Calculated properties

crystal; symmetry; case; experimental value; method; remark; result
Hf2WTaO8; Cmmm, No. 65; -; -; DFT (PBE); doubtful; electronic density of states near the Fermi level (within about 0.4 eV) 0.500 states/eV per atom
ZrC; F-43m, No. 216; with the lattice vectors of SnC; unstrained ZrC (Fm-3m): bulk modulus 206 GPa (298 K); DFT-LDA; -; bulk elastic modulus 165 GPa
Pb2ZrRuO6; I4/m, No. 87; -; -; MACE-MPA-0 (machine-learned potential); -; min. optical phonon freq. at Γ (imag. as negative) -53.18 cm-1
Ta3W2Cr3N4; P4mm; at 6 GPa; -; DFT (PBE); -; "unit-cell parameter a 3.009 Å; lattice parameter c 14.88 Å; volumetric mass density 13.83 g/cm3; nearest-neighbor distance averaged over all atoms 2.099 Å; minimum first-shell coordination distance d_min of N 1.990 Å; maximum distance from N to its first-shell neighbors 2.287 Å"
Mg5ZnS5Se; P2, No. 3; -; -; PET-OMAD-S (machine-learned potential); -; "arithmetic mean of the Voigt and Reuss shear moduli 18.00 GPa; Hill Young's modulus E_H 48.82 GPa; ν (Hill average) 0.356; longitudinal wave velocity of the polycrystalline aggregate 5.544 km/s; isotropic aggregate V_S 2.622 km/s; Debye temperature from elastic constants 311.0 K"
NaHV2O6; R3; -; -; DFT (PBEsol); -; average volume per atom 11 Å^3/atom
ScBi2AlO6; R3, No. 146; -; -; SevenNet-l3i5 (machine-learned potential); -; average volume per atom 13 Å^3/atom
CrO3; Ama2, No. 40; [001] axis strained by +1.5%, remaining dimensions unchanged; CrO3 (Ama2): refractive index 1.722 (film, at 248 nm); PBE+D3(BJ); -; "min. optical phonon freq. at Γ (imag. as negative) 69.33 cm-1; mean electronic dielectric constant ε_∞ 4.111; polarization-averaged long-wavelength refractive index 2.027"
HfSeO; -; sheet, biaxial in-plane strain ε = +0.5%; -; r2SCAN meta-GGA; doubtful; ionization energy 3.8 eV
ferroelectric LiNbO3; -; -2% uniaxial deformation along [11-20]; -; PET-MAD-S 1.6+D3(BJ) (machine-learned potential); -; "energy relative to the unstrained structure 2.311 meV atom⁻¹; applied uniaxial stress (σ > 0 for tension) -3.538 GPa"
CsInBrF2; Imm2; -; -; DFT (PBE); -; hole effective mass (harmonic mean over directions) 1.301 m_e
MoSe2; -; sheet; -; rSCAN; -; WF 5.4 eV
Mo3ReS5Se3; P3m1; +2.4% uniaxial strain along [11-20]; -; optB88-vdW; -; electronic density of states near the Fermi level (within about 0.4 eV) 0.314 states/eV per atom
PbSi5C6; P3m1, No. 156; -; -; GLLB-SC; -; theoretical electronic band gap 0.7 eV
InCoF4; P-43m; -; -; DFT (PBE); -; largest single-site spin moment (m_max) 2.466 μB
WTe2; -; sheet; -; HSE06@PBE; -; theoretical lowest direct bandgap 1.428 eV
Ni2InSb; Pmn2_1, No. 31; -3% uniaxial deformation along [010]; -; DFT (PBEsol); -; "maximum distance from Sb to its first-shell neighbors 2.596 Å; mean transverse strain ε_trans 2.007 %"
YScTa2O8; P2, No. 3; -1.5% uniaxial deformation along [100]; -; DFT-LDA; -; "maximum distance from Y to its first-shell neighbors 2.303 Å; mean transverse strain ε_trans 1.235 %"
BaSrHf2O6; Fm-3m, No. 225; -; -; DFT (PBEsol); -; min. optical phonon freq. at Γ (imag. as negative) -127.5 cm-1
GaScNAs; P3m1; -; -; DFT (PBE); -; min. optical phonon freq. at Γ (imag. as negative) 135.0 cm-1
Rb4Cr5O12; P1, No. 1; -; -; r2SCAN meta-GGA; -; net magnetic moment μ 0.5 Bohr magnetons per atom
Pd5Co3Ni2; Cmmm, No. 65; -; -; revPBE; -; "DOS(E_F) 1.472 states/eV per atom; spin polarization ratio near the Fermi energy -81.12 %; largest single-site spin moment (m_max) 2.007 μB"
VFeIrGe; F-43m; -; -; SCAN; not the ground state; "electronic density of states near the Fermi level (within about 0.2 eV) 0.321 states/eV per atom; average electron speed at the Fermi level 2.210 10⁵ m/s; spin polarization ratio near the Fermi energy -9.12 %; largest single-site spin moment (m_max) 2.220 μB"
Hf2TiSiO8; I-4m2, No. 119; -; -; DFT (PBEsol); -; theoretical lowest direct bandgap 3.780 eV
Pb2TiHfO6; P4/mmm; -; -; DFT (PBEsol); -; "nearest-neighbor distance averaged over all atoms 2.137 Å; unit-cell parameter a 4.035 Å; lattice parameter c 7.985 Å; average distance from the Hf site to its 6 nearest neighbors 2.038 Å"
SnC7; P-43m, No. 215; -; -; DFT-LDA; -; "elastic constant C44 238.2 GPa; ν (Hill average) 0.207; calculated Vickers hardness (empirical relation) 33.04 GPa; longitudinal wave velocity of the polycrystalline aggregate 10.46 km/s; isotropic aggregate V_S 6.355 km/s; Debye temperature from elastic constants 1055 K"
Ga4B2N3As3; Cm, No. 8; -; -; PET-MAD-S 1.6 (machine-learned potential); -; average volume per atom 15 Å^3/atom
delta′-Ti2N; -; ε_biax = +3% in the (001) plane, all other strains zero; -; DFT-LDA; -; theoretical electronic band gap 0.0 eV
Ge2NbAsTe5; P3m1, No. 156; -; -; rev-vdW-DF2; -; average volume per atom 27 Å^3/atom
CoFe; P2/c, No. 13; -; CoFe (phase not stated): density 8031 kg/m³; DFT (PBEsol); -; "unit-cell parameter a 2.426 Å; cell parameter along the b axis 7.901 Å; lattice parameter c 4.836 Å; volumetric mass density 8.726 g/cm3; nearest-neighbor distance averaged over all atoms 2.412 Å; β (conventional cell) 109.5 °"
HfZrSe4; R-3m; at 6 GPa; -; rev-vdW-DF2; -; electronic density of states near the Fermi level (within about 0.2 eV) 0.336 states/eV per atom
Li4AsCl; R-3m, No. 166; -; -; PET-OMat-S (machine-learned potential); -; average volume per atom 20 Å^3/atom